{"formula": "Sb_Ge or Sb_Si at the Ge/Si₀.₂₅Ge₀.₇₅(001) heterointerface", "case": "1.59×10¹⁴ per cm²", "xc": "HSE06 hybrid DFT", "remark": "the alloy is an ordered stand-in", "segregation energy (from the interior of Si0.25Ge0.75) [eV]": 0.01, "segregation energy (from the interior of Ge) [eV]": -0.03, "partition energy (inside Ge less inside Si0.25Ge0.75) [eV]": 0.04}
{"formula": "Al(111) on top of anatase-type TiO₂(101)", "xc": "r2SCAN+rVV10", "remark": "this method failed its lab check", "work of separation [J/m²]": 1.04, "work of adhesion (at most twice the metal's surface energy) [J/m²]": 1.04, "contact angle [degrees]": 89}
{"formula": "1L-WSe₂/1L-CdI₂", "xc": "r2SCAN+rVV10 with HSE06 band edges", "remark": "this method failed a lab check: barrier for holes", "hole barrier from the lower sheet into the upper [eV]": -1.434}
{"formula": "monolayer WSSe (S side down) on Ti(0001)", "xc": "r2SCAN+rVV10 with HSE06 band edges", "remark": "the sheet didn't stay whole; this method failed a lab check: a barrier's change between two contacts, against spectra", "electron barrier [eV]": 0.744, "hole barrier [eV]": 1.186}
{"formula": "HoRh(110) [Pm3̄m]/Mg₂GeO₄(110) [Fd3̄m] junction", "xc": "r2SCAN+rVV10", "shortest distance across [Å]": 2.20, "interface dipole [eV]": -0.66}
{"formula": "Ge/Zn0.3125Mg0.6875S0.5Se0.5 on Ge(110)", "xc": "HSE06 with spin–orbit coupling", "remark": "this method failed a lab check: barrier for electrons", "electron barrier from the first layer into the second [eV]": 0.314}
{"formula": "P-6m2 NbN(10-10) on R3m GeTe(11-20)", "xc": "r2SCAN+rVV10", "shortest distance across [Å]": 1.98, "interface dipole [eV]": 0.55}
{"formula": "film of ScPd₂Ga on InGaP₂(001)", "xc": "r2SCAN with HSE06 band edges", "remark": "this method failed its lab check", "electron barrier [eV]": 0.75, "hole barrier [eV]": 0.98}